With r²SCAN, we obtain for an N vacancy in an O-enriched stack of amorphous ZrO2 between TiN(001) electrodes, 5.2 extra O per nm² (in the electrode's outer plane at interface 1, at a site bonded to 5 Ti, 8.6×10¹³ per cm²) (remark: one site in one model; the defect moves or rebonds away from this site; includes another atom's leaving its site; includes a wider rearrangement of the stack; only its sign was checked against measurements) a shift of the electron barrier (positive if the effective work function rises) of -0.19 eV. Calculations on C_O in the TiN(001)/a-Ta2O5/TiN(001) stack with 5.2 excess O per nm² (in the electrode's outer plane at interface 1, at a site bonded to 1 Ta + 1 Ti, 8.6×10¹³ per cm²) with HSE06 (remark: one site in one model; the defect moves or rebonds away from this site; includes a wider rearrangement of the stack; only its sign was checked against measurements) yield a shift of the electron barrier (positive if the effective work function rises) of 0.02 eV. Calculations on interstitial O in the stack W(110)/amorphous HfO2/W(110), with 6.2 additional O/nm² (1.3 Å from the electrode's outer plane at interface 1, 8.8×10¹³ per cm²) with LAK (remark: one site in one model; includes a wider rearrangement of the stack; only its sign was checked against measurements) yield a shift of the electron barrier (positive if the effective work function rises) of -0.03 eV. Calculations on H interstitial in a stack of amorphous Al2O3 between two TiN(001) electrodes (3.6 Å inside the electrode from interface 2, 8.6×10¹³ per cm²) with PBEsol (remark: one site in one model; only its sign was checked against measurements) yield a shift of the electron barrier (positive if the effective work function rises) of 0.02 eV. Calculations on Al at Ti's lattice site in an m-HfO2(010) stack between TiN(001) electrodes, excess O 3.7 nm⁻² (in the electrode's outer plane at interface 1, at a site bonded to 5 N + 1 O, 9.4×10¹³ per cm²) with HSE06 (remark: one site in one model; only its sign was checked against measurements) yield a shift of the electron barrier (positive if the effective work function rises) of 0.00 eV. Calculations on interstitial C in the stack Mo(110)/amorphous SiO2/Mo(110), with 1.8 additional O/nm² (in the electrode's outer plane at interface 1, 8.9×10¹³ per cm²) with HSE06 (remark: one site in one model; includes a wider rearrangement of the stack; only its sign was checked against measurements) yield a shift of the electron barrier (positive if the effective work function rises) of -0.10 eV. With LAK, we obtain for interstitial O in a stack of amorphous Al2O3 between Ru(0001) electrodes (1.4 Å from the electrode's outer plane at interface 1, 10.5×10¹³ per cm²) (remark: one site in one model; includes a wider rearrangement of the stack; only its sign was checked against measurements) a shift of the electron barrier (positive if the effective work function rises) of -0.19 eV. With r²SCAN, we obtain for La on Hf's site in a stack of monoclinic HfO2(001) between Ti3AlC(001) electrodes (2.8 Å from the electrode's outer plane at interface 1, at a site bonded to 6 O, 7.5×10¹³ per cm²) (remark: one site in one model; only its sign was checked against measurements) a shift of the electron barrier (positive if the effective work function rises) of 0.14 eV. With r²SCAN, we obtain for a Ti vacancy in a stack of orthorhombic Hf0.5Zr0.5O2 between TiN(111) electrodes with 5.6 more O per nm² (in the electrode's outer plane at interface 1, at a site bonded to 3 N + 3 O, 6.3×10¹³ per cm²) (remark: one site in one model; the oxide holds a little charge at the Fermi level; only its sign was checked against measurements) a shift of the electron barrier (positive if the effective work function rises) of 0.11 eV. Calculations on Ti_Si in an amorphous-SiO2 stack between TiN(001) electrodes carrying 1.7×10¹⁴ additional O per cm² (2.1 Å from the electrode's outer plane at interface 1, at a site bonded to 1 N + 3 O, 8.6×10¹³ per cm²) with HSE06 (remark: one site in one model; only its sign was checked against measurements) yield a shift of the electron barrier (positive if the effective work function rises) of 0.24 eV. With r²SCAN, we obtain for vacant O site in a stack of non-crystalline HfO2 between Pt(111) contacts (3.5 Å from the electrode's outer plane at interface 1, in the amorphous HfO2, at a site bonded to 3 Hf, 9.9×10¹³ per cm²) (remark: one site in one model; includes another atom's leaving its site; only its sign was checked against measurements) a shift of the electron barrier (positive if the effective work function rises) of -0.43 eV. Calculations on interstitial H in a stack of amorphous Al2O3 between Pt(111) electrodes (1.1 Å from the electrode's outer plane at interface 1, 9.9×10¹³ per cm²) with PBEsol (remark: one site in one model; only its sign was checked against measurements) yield a shift of the electron barrier (positive if the effective work function rises) of -0.01 eV. Calculations on an O vacancy in a stack of monoclinic HfO2(001) between TaC(001) electrodes (2.1 Å from the electrode's outer plane at interface 1, at a site bonded to 2 Hf + 1 Ta, 7.5×10¹³ per cm²) with LAK (remark: one site in one model; includes another atom's leaving its site; only its sign was checked against measurements) yield a shift of the electron barrier (positive if the effective work function rises) of -0.01 eV. With PBEsol, we obtain for F_O in the TaN(001)/a-SiO2/TaN(001) stack with 4.0 excess O per nm² (2.5 Å from the electrode's outer plane at interface 1, at a site bonded to 1 Si + 1 Ta, 8.0×10¹³ per cm²) (remark: one site in one model; only its sign was checked against measurements) a shift of the electron barrier (positive if the effective work function rises) of -0.29 eV. Calculations on the N_O defect in a Mo(110)/m-HfO2(010)/Mo(110) MIM structure with 5.6 additional O atoms per nm² (1.7 Å from the electrode's outer plane at interface 1, at a site bonded to 2 Hf + 1 Mo, 9.4×10¹³ per cm²) with PBEsol (remark: one site in one model; only its sign was checked against measurements) yield a shift of the electron barrier (positive if the effective work function rises) of 0.04 eV. Calculations on an O vacancy in a stack of monoclinic HfO2(001) between TaN(001) electrodes (1.9 Å from the electrode's outer plane at interface 2, at a site bonded to 2 Hf + 1 Ta, 7.5×10¹³ per cm²) with PBEsol (remark: one site in one model; includes another atom's leaving its site; only its sign was checked against measurements) yield a shift of the electron barrier (positive if the effective work function rises) of -0.05 eV. With HSE06, we obtain for an O vacancy in a stack of amorphous Al2O3 between Mo(110) electrodes (1.1 Å from the electrode's outer plane at interface 1, at a site bonded to 1 Al + 3 Mo, 8.9×10¹³ per cm²) (remark: one site in one model; only its sign was checked against measurements) a shift of the electron barrier (positive if the effective work function rises) of 0.06 eV. With r²SCAN, we obtain for Cl on O's site in a stack of amorphous HfO2 and amorphous SiO2 between TiN(001) electrodes with 1.7 more O per nm² (2.4 Å from the electrode's outer plane at interface 1 (with the amorphous HfO2), at a site bonded to 2 Hf + 1 Ti, 8.6×10¹³ per cm²) (remark: one site in one model; includes a wider rearrangement of the stack; only its sign was checked against measurements) a shift of the electron barrier (positive if the effective work function rises) of -0.28 eV. Calculations on H on O's site in a stack of orthorhombic Hf0.5Zr0.5O2 between W(001) electrodes with 6.0 more O per nm² (1.2 Å from the electrode's outer plane at interface 1, at a site bonded to 1 W + 2 Zr, 7.5×10¹³ per cm²) with PBEsol (remark: one site in one model; the defect moves or rebonds away from this site; includes another atom's leaving its site; includes a wider rearrangement of the stack; only its sign was checked against measurements) yield a shift of the electron barrier (positive if the effective work function rises) of -0.05 eV. With LAK, we obtain for interstitial C in a stack of amorphous SiO2 between Ru(0001) electrodes with 1.1 more O per nm² (1.0 Å from the electrode's outer plane at interface 1, 10.5×10¹³ per cm²) (remark: one site in one model; only its sign was checked against measurements) a shift of the electron barrier (positive if the effective work function rises) of 0.10 eV. Calculations on H interstitial in an Ru(0001)/amorphous HfO2/Ru(0001) stack (1.1 Å from the electrode's outer plane at interface 1, 10.5×10¹³ per cm²) with r²SCAN (remark: one site in one model; only its sign was checked against measurements) yield a shift of the electron barrier (positive if the effective work function rises) of 0.01 eV.